Simulation summary

compound & symmetry & method & remark & result \\
\hline
monoclinic Nb$_4$OTe$_9$I$_4$ & No. 15 & r2SCAN+rVV10 & - & distance to the next valence band 0.01 eV \\
cubic Ru$_2$ZrAl & No. 225 & r2SCAN & - & shear modulus 84.3 GPa; Young's modulus 222 GPa; Poisson ratio 0.32; density 8.69 g/cm³; hydrostatic bulk modulus 203 GPa; universal anisotropy index 0.08 \\
orthorhombic VRh$_4$Ir & No. 65 & r2SCAN & - & states at Fermi level with spin-orbit coupling 0.61 per eV per atom; cohesive energy with spin-orbit coupling 5.67 eV/atom \\
monoclinic C$_2$H$_{10}$N$_2$O$_6$P$_2$Zn$_2$ & No. 14 & r2SCAN+rVV10 & - & elastic constant (C11) 41.2 GPa; elastic constant (C12) 39.1 GPa; elastic constant (C13) 28.6 GPa; elastic constant (C22) 90.3 GPa; elastic constant (C23) 30.1 GPa; elastic constant (C33) 42.1 GPa \\
cubic CuMn$_2$S$_4$ & No. 227 & r2SCAN + SOC & - & spin magnetisation 0.67 T \\
LaAu5 & F-43m & r2SCAN & - & reflectance (450 nm) 56 %; reflectance (550 nm) 42 %; reflectance (633 nm) 55 %; reflectance (650 nm) 61 % \\
orthorhombic Mg$_2$CrN$_3$ & No. 36 & r2SCAN & - & electron density of states mass 1.8 m_e; effective density of conduction states at 300 K 6.3e+19 per cm³; distance to the next conduction band of its spin 0.92 eV; distance to the conduction bottom of the other spin 0.90 eV; hole mass 4.8 m_e; hole density of states mass 4.3 m_e \\
orthorhombic Na$_2$EuZnSb$_2$ & No. 26 & r2SCAN+rVV10 & - & sizes of spin moments (with spin-orbit coupling, Eu) 6.82 μB; net spin moment (with spin-orbit coupling) 6.96 μB per formula unit \\
tetragonal MgTiCu$_4$Ga$_2$ & No. 123 & r2SCAN & - & bulk modulus 124 GPa \\
orthorhombic CaBiO$_2$I & No. 63 & r2SCAN & - & mean electron mass 0.61 m_e \\
NaSrBiCl6 & P-31c & r2SCAN+rVV10 & - & distance to the next valence band 0.00 eV \\
triclinic C$_{16}$H$_{12}$N$_3$O$_4$Re & No. 2 & r2SCAN+rVV10 & - & mean Bader basin volume (N) 11.6 Å³; mean Bader basin volume (H) 6.4 Å³; mean Bader basin volume (Re) 13.6 Å³; mean Bader basin volume (C) 10.0 Å³; mean Bader basin volume (O) 19.7 Å³ \\
tetragonal Hf$_2$TiRh & No. 123 & r2SCAN & - & mean Bader basin volume (Hf) 17.1 Å³; mean Bader basin volume (Ti) 13.9 Å³; mean Bader basin volume (Rh) 25.1 Å³ \\
rhombohedral Pr$_2$Cr$_3$Co$_{14}$ & No. 166 & r2SCAN & - & net moment without 4f moments 23.41 μB per formula unit; magnetisation without 4f moments 1.06 T; spin polarisation at Fermi level percent without 4f moments -43 \\
tetragonal ordered Ta$_{2.5}$Nb$_{0.5}$Rh & No. 115 & r2SCAN & - & permittivity at 633 nm (ε1) -2.3; permittivity at 633 nm (ε2) 40 \\
tetragonal Hf$_3$Ru$_4$Zn & No. 123 & r2SCAN & - & colour CIELAB (L*) 76; colour CIELAB (a*) -1; colour CIELAB (b*) 4; colour CIELAB (C*) 5 \\
monoclinic Na$_4$MnN$_3$ & No. 15 & r2SCAN & - & energy of formation -0.3 eV/atom \\
triclinic C$_{18}$H$_{13}$BrSe & No. 2 & r2SCAN+rVV10 & - & energy above hull 177 meV/atom; cohesive energy 5.21 eV/atom; density 1.90 g/cm³ \\
tetragonal RaCoCl$_4$ & No. 141 & r2SCAN+U+rVV10 & - & distance to the next valence band of its spin 0.00 eV \\
Sr2ZnGa3Al4 & P-4m2 & r2SCAN & - & interband ε2 (3 eV) 23; interband ε2 (5 eV) 4.6 \\
monoclinic Sc$_3$MgO & No. 8 & r2SCAN & metallic, and in good metals electrons carry most of the heat & bulk over shear modulus 1.65; longitudinal sound speed 6.56 km/s; transverse sound speed 3.80 km/s; mean sound speed 4.22 km/s; Debye temperature 474 K; minimum lattice thermal conductivity 1.1 W/(m K) \\
tetragonal MgAu$_6$Sb & No. 123 & r2SCAN & - & nearest neighbours (Au–Au) 2.89 Å; nearest neighbours (Mg–Au) 2.89 Å; nearest neighbours (Au–Sb) 2.90 Å \\
orthorhombic NiPd$_5$Pt$_6$ & No. 71 & r2SCAN & - & states at Fermi level with spin-orbit coupling 1.30 per eV per atom \\
Rb2HfSi3O9 & P63/m & r2SCAN & - & r2SCAN gap without the coupling 5.61 eV \\
monoclinic Y$_3$Sc$_2$Ru$_2$ & No. 12 & r2SCAN & - & elastic constant (C44) 35.3 GPa; elastic constant (C55) 18.3 GPa; elastic constant (C66) 33.3 GPa; elastic constant (C15) -9.4 GPa; elastic constant (C25) -12.3 GPa; elastic constant (C35) 6.8 GPa \\
Sr8RhSi2O14 & C2 & r2SCAN & - & elastic constant (C11) 169 GPa; elastic constant (C12) 65.5 GPa; elastic constant (C13) 69.8 GPa; elastic constant (C22) 146 GPa; elastic constant (C23) 64.0 GPa; elastic constant (C33) 151 GPa \\
orthorhombic Cs$_2$WS$_4$ & No. 62 & HSE06 & - & calculated band gap 3.0 eV \\
tetragonal LaSc$_5$In$_4$ & No. 123 & r2SCAN & - & volume 24 Å³/atom \\
hexagonal Ti$_3$PdPtIn$_3$ & No. 174 & r2SCAN & - & electrons per atom (filled shells, Ti 3d) 2.8; band centre from the Fermi level (filled shells, Ti 3d) -1.87 eV; electrons per atom (filled shells, Pd 4d) 9.2; band centre from the Fermi level (filled shells, Pd 4d) -3.81 eV; electrons per atom (filled shells, Pt 5d) 8.9; band centre from the Fermi level (filled shells, Pt 5d) -4.19 eV \\
K2IrCl5·H2O & Pnma & r2SCAN & - & field gradient Vzz (K) 0.87 ×10²¹ V/m²; field gradient's asymmetry (K) 0.31; quadrupole coupling size (K) 1.27 MHz; highest NQR line (K) 0.644 MHz; field gradient Vzz (O) -14.4 ×10²¹ V/m²; field gradient's asymmetry (O) 0.42 \\
hexagonal Ti$_6$VBi$_2$ & No. 189 & r2SCAN & - & energy of formation -0.1 eV/atom \\
RbCaCuF6 & Imma & r2SCAN & - & energy of formation -2.9 eV/atom \\